According to r²SCAN, GePbC3 in #166 (remark: doubtful: it includes the strain energy of another functional's geometry) has a formation energy from the elements of 1.18 eV per atom.
At the MACE-MPA-0 (machine-learned potential) level, NbMo in #74 shows a formation energy from the elements of -0.11 eV per atom.
According to r²SCAN, MgPd5 in #65 has a formation energy from the elements of -0.34 eV per atom.
At the HSE06 level, GdZnAsO in #166 (remark: doubtful: it includes the strain energy of another functional's geometry) shows a formation energy from the elements of -1.91 eV per atom.
According to LDA, MgZnCdO3 in #1 has a formation energy from the elements of -1.81 eV per atom.
At the SevenNet-l3i5 (machine-learned potential) level, MgPb4Se5 in #12 shows a formation energy from the elements of -0.68 eV per atom.
According to r²SCAN, LiSnAs in #186 has a formation energy from the elements of -0.21 eV per atom.
At the SevenNet-0 (machine-learned potential) level, LiNaHgF6 in P312 (remark: doubtful: it relaxed to a cell whose proportions differ from the given one's by over 8%) shows a formation energy from the elements of -1.69 eV per atom.
According to HSE06, CoAg2Cu in P4/mmm has a formation energy from the elements of 0.12 eV per atom.
At the r²SCAN level, GePb3C3Sn in #160 shows a formation energy from the elements of 1.06 eV per atom.
At the r2SCAN+D3(BJ)-ATM level, ordered Si0.5Ge2.5Sb4 in #9 shows a formation energy from the elements of 0.25 eV per atom.
At the PBEsol level, SrPtO3 in P6322 shows a formation energy from the elements of -1.61 eV per atom.
At the SevenNet-0 (machine-learned potential) level, ilmenite-type ZnGeO3 in #148 shows a formation energy from the elements of -1.59 eV per atom.
According to r2SCAN+rVV10, TiWS2Se2 in #8 has a formation energy from the elements of -0.99 eV per atom.
At the r²SCAN level, CaSnPb3S5 in Imm2 shows a formation energy from the elements of -0.98 eV per atom.
According to SevenNet-0 (machine-learned potential), AgCuAl in P-6m2 has a formation energy from the elements of -0.08 eV per atom.
At the LDA+SOC level, WZnAl2 in #119 shows a formation energy from the elements of -0.10 eV per atom.
According to RPA@PBEsol, VPd3Au2 in #65 (remark: not the ground state; doubtful: it includes the strain energy of another functional's geometry) has a formation energy from the elements of -0.21 eV per atom.
At the PET-OMat-S (machine-learned potential) level, BeZnSnPbSb4 in #82 shows a formation energy from the elements of 0.03 eV per atom.
According to r²SCAN, CsSnBr3 in #140 has a formation energy from the elements of -1.47 eV per atom.
According to AM05, Li5Br4F in R-3m has a formation energy from the elements of -1.73 eV per atom.
According to MACE-MPA-0 (machine-learned potential), KLiMgO2 in #12 has a formation energy from the elements of -2.05 eV per atom.
According to SCAN, Hf2N in P-3m1 (remark: doubtful: it includes the strain energy of another functional's geometry) has a formation energy from the elements of -1.39 eV per atom.
According to HSE06, CuIn5 in #123 has a formation energy from the elements of 0.03 eV per atom.